DFT results

methyl alcohol adsorbed on an uncovered rhodium (111) surface, coverage 1.01 per nm², intact by rev-vdW-DF2 => shortest bond from adsorbate O to surface Rh 2.24 Å